{"compound": "clean Pt(111)", "system": "ordered monolayer of the phosphonic acid C6H6F9O3P (R-PO(OH)2 → RPO3H* + ½ H2, R = 1H,1H,2H,2H-perfluorohexyl), molecules packed at 2.5 per nm², 1 to a cell", "method": "rev-vdW-DF2", "remark": "not checked against measurements", "energy change per molecule on reaction of the gas with the uncoated surface (negative if energy is released) [eV]": -1.20, "monolayer formation energy per unit area from the uncoated surface and the gas (negative if favourable) [eV/nm²]": -3.0, "work function of the bare surface [eV]": 5.97}
{"compound": "clean Ru(0001)", "system": "ordered monolayer of the phosphonic acid C18H39O3P (R-PO(OH)2 → RPO3* + H2, R = octadecyl), molecules packed at 3.17 per nm², 1 to a cell", "method": "BEEF-vdW on rev-vdW-DF2 geometries", "remark": "not checked against measurements", "energy change per molecule on reaction of the gas with the uncoated surface (negative if energy is released) [eV]": -2.47, "work function of the bare surface [eV]": 5.23}
{"compound": "surface-hydroxylated alpha-Al2O3(0001) with bridged OH groups at an areal density of 15.3 nm⁻²", "system": "ordered monolayer of the silanetriol C11H24O3Si (O-H* + R-Si(OH)3 → O-Si(OH)2R* + H2O, R = undec-10-enyl), molecules packed at 5.11 per nm², 1 to a cell", "method": "rev-vdW-DF2", "remark": "not checked against measurements; the silanes aren't cross-linked", "energy change per molecule on reaction of the gas with the uncoated surface (negative if energy is released) [eV]": -0.78, "monolayer formation energy per unit area from the uncoated surface and the gas (negative if favourable) [eV/nm²]": -4.0}
{"compound": "clean RuO2(110) surface", "system": "ordered monolayer of the phosphonic acid C8H19O3P (R-PO(OH)2 → RPO3H* + H*, R = octyl, H* on a surface anion), molecules packed at 3.4 per nm², 2 to a cell", "method": "BEEF-vdW on rev-vdW-DF2 geometries", "remark": "not checked against measurements; r2SCAN+rVV10's magnetism here may be an artefact; without spin, though the layer may be magnetic", "energy change per molecule on reaction of the gas with the uncoated surface (negative if energy is released) [eV]": -2.85}
{"compound": "hydroxylated monoclinic ZrO2 (-111) with a bridging OH coverage of 4.5 per nm²", "system": "ordered monolayer of the aminosilane C14H16F17NSi (O-H* + R-SiMe2(NMe2) → O-SiMe2R* + HNMe2, R = 1H,1H,2H,2H-perfluorodecyl), molecules packed at 2.25 per nm², 1 to a cell", "method": "rev-vdW-DF2", "remark": "not checked against measurements", "energy change per molecule on reaction of the gas with the uncoated surface (negative if energy is released) [eV]": -1.46, "monolayer formation energy per unit area from the uncoated surface and the gas (negative if favourable) [eV/nm²]": -3.3}
{"compound": "clean Ir(111)", "system": "ordered monolayer of the phosphonic acid C18H39O3P (R-PO(OH)2 → RPO3H* + ½ H2, R = octadecyl), molecules packed at 4.49 per nm², 2 to a cell", "method": "BEEF-vdW on rev-vdW-DF2 geometries", "remark": "not checked against measurements; a thicker slab probably binds a little more strongly; a proton has passed between the heads, so the equation gives their average form", "energy change per molecule on reaction of the gas with the uncoated surface (negative if energy is released) [eV]": -1.89}
{"compound": "bare monoclinic HfO2(001)", "system": "ordered monolayer of the phosphonic acid C6H2F5O3P (R-PO(OH)2 → RPO3H* + H*, R = pentafluorophenyl, H* on a surface anion), 1.9 molecules per nm², 1 per cell", "method": "rev-vdW-DF2", "remark": "not checked against measurements; the surface may rebuild to a lower form; protons moved, so the layer isn't quite the equation's product; includes a rearrangement of the surface; the reference surface relaxed to a lower form", "energy change per molecule on reaction of the gas with the uncoated surface (negative if energy is released) [eV]": -4.50, "monolayer formation energy per unit area from the uncoated surface and the gas (negative if favourable) [eV/nm²]": -8.5}
{"compound": "bare CoSi2(111), ending in a Si-Co-Si trilayer", "system": "ordered monolayer of the thiol C10H5F17S (R-SH → RS* + ½ H2, R = 1H,1H,2H,2H-perfluorodecyl), 3.28 molecules per nm², 2 per cell", "method": "optB88-vdW on rev-vdW-DF2 geometries", "remark": "not checked against measurements", "energy change per molecule on reaction of the gas with the uncoated surface (negative if energy is released) [eV]": -2.37}
{"compound": "clean Pd(111)", "system": "ordered monolayer of the amine C6H7N (R-NH2 → RNH2*, R = phenyl), molecules packed at 5.09 per nm², 2 to a cell", "method": "BEEF-vdW on rev-vdW-DF2 geometries", "remark": "not checked against measurements; r2SCAN+rVV10's magnetism here may be an artefact; not every molecule is bonded to the surface; without spin, though the layer may be magnetic", "energy change per molecule on reaction of the gas with the uncoated surface (negative if energy is released) [eV]": -0.45}
{"compound": "clean Mo(110)", "system": "ordered monolayer of the sulfonic acid C10H5F17O3S (R-SO3H → RSO3* + ½ H2, R = 1H,1H,2H,2H-perfluorodecyl), molecules packed at 3.58 per nm², 1 to a cell", "method": "optB88-vdW on rev-vdW-DF2 geometries", "remark": "not checked against measurements", "energy change per molecule on reaction of the gas with the uncoated surface (negative if energy is released) [eV]": -3.74}
{"compound": "clean Ag(111)", "system": "ordered monolayer of C6H6O (R-OH → RO* + ½ H2, R = phenyl), molecules packed at 3.47 per nm², 1 to a cell", "method": "BEEF-vdW on rev-vdW-DF2 geometries", "remark": "not checked against measurements", "energy change per molecule on reaction of the gas with the uncoated surface (negative if energy is released) [eV]": 0.30, "work function of the bare surface [eV]": 4.68}
{"compound": "clean Ta(110)", "system": "ordered monolayer of the alkyne C20H38 (R-C≡CH → RCC* + ½ H2, R = octadecyl), molecules packed at 5.21 per nm², 2 to a cell", "method": "rev-vdW-DF2", "remark": "not checked against measurements", "energy change per molecule on reaction of the gas with the uncoated surface (negative if energy is released) [eV]": -5.30, "monolayer formation energy per unit area from the uncoated surface and the gas (negative if favourable) [eV/nm²]": -27.6, "work function of the bare surface [eV]": 5.01}